First-principles data

Formula & Space group & Functional & Result \\
\hline
MgCd$_4$O$_5$ & I4/mmm, No. 139 & r²SCAN & shortest Mg–O distance 2.14 Å; shortest Cd–O distance 2.24 Å \\
Sr$_2$YBiO$_6$ & R-3, No. 148 & r²SCAN & shortest Bi–O distance 2.10 Å; shortest Y–O distance 2.23 Å; shortest Sr–O distance 2.51 Å \\
Y$_2$Ti$_2$Si$_2$C & I4/mmm, No. 139 & r²SCAN & shortest Ti–C distance 2.07 Å; shortest Y–C distance 2.50 Å; shortest Ti–Si distance 2.78 Å \\
Sc$_3$Fe$_2$Ga$_6$ & Pnma, No. 62 & r²SCAN & shortest Fe–Ga distance 2.39 Å; nearest-neighbour Fe–Fe distance 2.49 Å; nearest-neighbour Ga–Ga distance 2.58 Å; shortest Sc–Ga distance 2.72 Å \\
WFe4Pd & F-43m & r²SCAN & nearest-neighbour Fe–Fe distance 2.36 Å; shortest Fe–Pd distance 2.79 Å; shortest W–Fe distance 2.79 Å \\
Mg$_2$RhB$_6$ & Pbam, No. 55 & r²SCAN & nearest-neighbour B–B distance 1.71 Å; shortest Rh–B distance 2.25 Å; shortest Mg–B distance 2.43 Å \\
Cs$_3$KV$_2$Br$_9$ & C2/m, No. 12 & r²SCAN+U+rVV10 & shortest V–Br distance 2.52 Å; shortest K–Br distance 3.02 Å; shortest Cs–Br distance 3.79 Å \\
Sc2TiNi4Si4 & Immm & r²SCAN & shortest Ni–Si distance 2.30 Å; shortest Ti–Si distance 2.67 Å; shortest Sc–Ni distance 2.76 Å \\
Nb$_5$Pt & Cmmm, No. 65 & r²SCAN & nearest-neighbour Nb–Nb distance 2.82 Å; shortest Nb–Pt distance 2.82 Å \\
MgV$_2$O$_4$ & P1, No. 1 & r²SCAN+U & shortest V–O distance 1.91 Å; shortest Mg–O distance 1.94 Å \\
α-FeSO$_3$·3H$_2$O & - & r²SCAN+U+rVV10 & shortest H–O distance 0.97 Å; shortest S–O distance 1.52 Å; shortest Fe–O distance 2.05 Å \\
ZrMoCr & Imma & r²SCAN & nearest-neighbour Mo–Mo distance 2.59 Å; nearest-neighbour Cr–Cr distance 2.61 Å; shortest Zr–Cr distance 3.05 Å \\
MgMn$_6$As$_4$ & P-6m2, No. 187 & r²SCAN & shortest Mn–As distance 2.45 Å; shortest Mg–As distance 2.93 Å \\
LuV$_2$Al$_{20}$ & Fd-3m, No. 227 & r²SCAN & shortest V–Al distance 2.55 Å; nearest-neighbour Al–Al distance 2.67 Å; shortest Lu–Al distance 3.11 Å \\
BaPdPtAl$_2$ & P4/nmm, No. 129 & r²SCAN & shortest Pd–Al distance 2.55 Å; shortest Pt–Al distance 2.60 Å; shortest Ba–Pd distance 3.39 Å \\
Ca2HgTe4O10Cl2 & P-1 & r²SCAN & shortest Te–O distance 1.84 Å; shortest Ca–O distance 2.28 Å; shortest Hg–O distance 2.30 Å; shortest Hg–Cl distance 2.67 Å \\
Cu$_2$NiO$_4$ & I4$_1$/a, No. 88 & r²SCAN+U & shortest Cu–O distance 1.83 Å; shortest Ni–O distance 2.05 Å \\
Ga$_2$TeS$_2$ & I4$_1$md, No. 109 & r²SCAN+rVV10 & shortest Ga–S distance 2.29 Å; shortest Ga–Te distance 2.56 Å \\
HgAlSeBr & P3m1, No. 156 & r²SCAN+rVV10 & shortest Al–Br distance 2.24 Å; shortest Al–Se distance 2.43 Å; shortest Hg–Br distance 3.68 Å \\
MgNi2Si & P63/mmc & r²SCAN & shortest Ni–Si distance 2.31 Å; shortest Mg–Ni distance 2.61 Å \\
FrRbSeO3 & P-3m1 & r²SCAN & shortest Se–O distance 1.70 Å; shortest Rb–O distance 2.85 Å; shortest Fr–O distance 3.31 Å \\
C$_4$H$_4$BrKN$_2$O$_3$ & P2$_1$/c, No. 14 & r²SCAN+rVV10 & shortest N–H distance 1.03 Å; shortest C–H distance 1.09 Å; shortest C–O distance 1.22 Å; shortest H–Br distance 2.24 Å; shortest K–O distance 2.69 Å \\
YPd$_2$Zn$_2$ & P2$_1$/m, No. 11 & r²SCAN & shortest Pd–Zn distance 2.51 Å; shortest Y–Pd distance 2.93 Å \\
Cs$_2$AgNp$_3$S$_8$ & P1, No. 1 & r²SCAN+rVV10 & shortest Ag–S distance 2.59 Å; shortest Np–S distance 2.59 Å; shortest Cs–S distance 3.41 Å \\